{"compound": "KAuBr3", "space_group": "C2/m", "method": "an independent-particle absorption spectrum (r²SCAN+rVV10, shifted to HSE06's gap)", "theoretical absorption onset offset E_onset − E_g [eV]": 0.04}
{"compound": "SrGaAl", "space_group": "P-6m2", "method": "r2SCAN", "net magnetic moment μ [μ_B/atom]": 0.0}